DFT (r2SCAN) predicts that CaYPd2 (space group P4/mmm) has an intensity reflection coefficient at 450 nm of 38 %, an intensity reflection coefficient at 550 nm of 57 %, an intensity reflection coefficient at 633 nm of 70 % and an intensity reflection coefficient at 650 nm of 72 %. DFT (r2SCAN) gives Zr₂Ni₆Cu (space group C2/m) a formation enthalpy of -0.4 eV/atom.